formula, symmetry, case, theory, result
CsBeAs, #187, -, MACE-MPA-0 (machine-learned potential), min. optical phonon freq. at Γ (imag. as negative) 74.55 cm⁻¹
CaAu2AgZn2, #164, -2% biaxial strain in the (0001) plane, r2SCAN meta-GGA, min. optical phonon freq. at Γ (imag. as negative) 60.76 cm⁻¹
Mg4SSeTe2, #160, -, HSE06 hybrid DFT, min. optical phonon freq. at Γ (imag. as negative) 32.07 cm⁻¹
Ta3Ir, #223, on the lattice of Mo3Ir, DFT (PBEsol), min. optical phonon freq. at Γ (imag. as negative) 110.8 cm⁻¹
Pd2CuSn4, R-3m, at 4 GPa, r2SCAN meta-GGA, min. optical phonon freq. at Γ (imag. as negative) 56.46 cm⁻¹
ordered Cd0.75Hg0.25Te, #156, -, DFT (PBEsol), "min. optical phonon freq. at Γ (imag. as negative) 19.95 cm⁻¹; average κL at 300 K 2.291 W/m·K; κL (⊥ c, 300 K) 2.380 W/m·K; κL,c(300 K) 2.113 W/m·K; average lattice thermal conductivity of the isotopically pure crystal at 300 K 2.311 W/m·K"
ordered Cd0.5Hg0.5Se, #160, -, DFT-LDA, min. optical phonon freq. at Γ (imag. as negative) 17.34 cm⁻¹
SrPdO3, #186, -, SevenNet-0 (machine-learned potential), min. optical phonon freq. at Γ (imag. as negative) -131.5 cm⁻¹
CsRbS, #131, -, HSE06 hybrid DFT, min. optical phonon freq. at Γ (imag. as negative) 38.35 cm⁻¹
Rb2AgAlBr6, #225, on the lattice of Rb2AgAlCl6, r2SCAN meta-GGA, min. optical phonon freq. at Γ (imag. as negative) -41.25 cm⁻¹; mean high-frequency relative permittivity 3.882; zero-frequency electronic refractive index (directional average) 1.970; birefringence Δn (ne − no) 0.000
Ca2PtO4, #65, -, SG4, min. optical phonon freq. at Γ (imag. as negative) 117.2 cm⁻¹
chalcopyrite CuInTe2, -, -, HSE06 hybrid DFT, min. optical phonon freq. at Γ (imag. as negative) 51.67 cm⁻¹